Calculated properties

| crystal | symmetry | case | method | remark | result |
|---|---|---|---|---|---|
| GaSbO4 | C2/m | - | r²SCAN | doubtful | hole mass (harmonic mean over directions) 6.184 m_e |
| C₈H₇NSe₂ | P2₁, No. 4 | - | r2SCAN+D4 | - | hole mass (harmonic mean over directions) 4.635 m_e |
| alpha-HgS | - | [11̄00], [112̄0] shear strain component = +1.5% | r2SCAN+D3(BJ) | - | hole mass (harmonic mean over directions) 1.073 m_e; energy relative to the unstrained cell 0.243 meV/atom; shear stress 0.217 GPa |
| monoclinic benzene (C₆H₆) | - | - | HSE06+D3 | doubtful | hole mass (harmonic mean over directions) 2.613 m_e |
| C₇H₈N₂O₂ | P1̄, No. 2 | - | vdW-DF2 | - | hole mass (harmonic mean over directions) 3.377 m_e |
| B2 Pb1 S4 | I422, No. 97 | - | r²SCAN | doubtful | hole mass (harmonic mean over directions) 0.581 m_e |
| Al7 As3 Sb4 | R3m, No. 160 | - | r²SCAN | - | hole mass (harmonic mean over directions) 0.285 m_e |
| Ga1 O1 | Imm2, No. 44 | - | LDA | - | hole mass (harmonic mean over directions) 0.658 m_e |
| Ag3Zn2F7 | I4/mmm | - | revTPSS | - | hole mass (harmonic mean over directions) 4.071 m_e |
| K3TaSe3Te | Cmc21 | - | GGA-PBEsol | - | hole mass (harmonic mean over directions) 0.922 m_e |
| C₁₄H₄Se₁₂ | P1̄, No. 2 | - | SG4 | - | hole mass (harmonic mean over directions) 1.321 m_e |
| C₁₀H₁₂As₂O₄ | P1̄, No. 2 | - | MGGAC | doubtful | hole mass (harmonic mean over directions) 5.380 m_e |
| LiAlSe2 | I-42d | -0.8% uniaxial strain along [100] | LDA | - | hole mass (harmonic mean over directions) 0.523 m_e; energy relative to the unstrained cell 0.157 meV/atom; uniaxial stress, positive in tension -0.262 GPa |
| Bi1 Sb3 Se1 Te5 | - | two-dimensional crystal, +4% in-plane uniaxial strain perpendicular to the shortest lattice vector | rSCAN | - | hole mass (harmonic mean over directions) 0.383 m_e |
| F2 O6 P2 Si1 | P3̄, No. 147 | - | HLE16 | doubtful | hole mass (harmonic mean over directions) 3.350 m_e |
| B1 AlN | - | -3% [110] uniaxial strain, lateral dimensions fixed | GGA-PBEsol | - | hole mass (harmonic mean over directions) 0.619 m_e; energy relative to the unstrained cell 15.70 meV/atom; uniaxial stress, positive in tension -20.70 GPa |
| Br1 Cl2 Rb1 | R3̄m, No. 166 | - | rSCAN | - | hole mass (harmonic mean over directions) 2.258 m_e |
| Ga5 In1 Se3 Te3 | Cm, No. 8 | -0.5% (001) biaxial strain | vdW-DF-cx | - | hole mass (harmonic mean over directions) 0.368 m_e |
| Ge1 Li2 Sn1 Te4 | Cm, No. 8 | - | SCAN+rVV10 | - | hole mass (harmonic mean over directions) 0.436 m_e |
| C1 Cl3 F3 Ge1 | C2/m, No. 12 | - | HSE06+D3 | doubtful | hole mass (harmonic mean over directions) 4.561 m_e |
| C1 Cl2 F3 I1 | Cmce, No. 64 | +2.4% [001] uniaxial strain, lateral dimensions fixed | r2SCAN+D3(BJ)-ATM | - | hole mass (harmonic mean over directions) 1.443 m_e; energy relative to the unstrained cell 0.469 meV/atom; uniaxial stress, positive in tension 0.294 GPa |
| Cd2 In1 Na1 S4 | I4̄2m, No. 121 | - | LMBJ | - | hole mass (harmonic mean over directions) 0.822 m_e |
| O2 Sr1 Zn1 | R3̄m, No. 166 | +2% (101̄0) biaxial strain | vdW-DF2 | - | hole mass (harmonic mean over directions) 1.473 m_e; energy relative to the unstrained cell 6.454 meV/atom; mean in-plane stress, positive in tension 2.533 GPa |
| YAlCO | R-3m | -2.4% uniaxial strain along [11-20] | vdW-DF-C09 | - | hole mass (harmonic mean over directions) 0.424 m_e |
| Br6 Rb1 V1 | F4̄3m, No. 216 | - | TASK | doubtful | hole mass (harmonic mean over directions) 1.695 m_e |
| C₄H₁₀N₂S₄ | P2₁/c, No. 14 | - | r2SCAN+D4 | - | hole mass (harmonic mean over directions) 1.329 m_e |
| Cd3 S1 Te2 | Imm2, No. 44 | -2% (001) biaxial strain | GGA-PBEsol | doubtful | hole mass (harmonic mean over directions) 0.141 m_e |
| Ag3HfCl7 | Cm | - | r²SCAN | doubtful | hole mass (harmonic mean over directions) 2.344 m_e |
| MgCd4Zn3S8 | P3m1 | +0.8% uniaxial strain along [0001] | GAM | - | hole mass (harmonic mean over directions) 0.622 m_e |
| S | C2/c, No. 15 | [010], [001] shear strain component = +4.5% | r²SCAN | - | hole mass (harmonic mean over directions) 0.585 m_e |
| Ba4 Bi1 P1 Se1 | I4mm, No. 107 | - | r²SCAN | - | hole mass (harmonic mean over directions) 0.656 m_e |
| C1 S14 | R3̄m, No. 166 | - | rVV10 | - | hole mass (harmonic mean over directions) 2.918 m_e |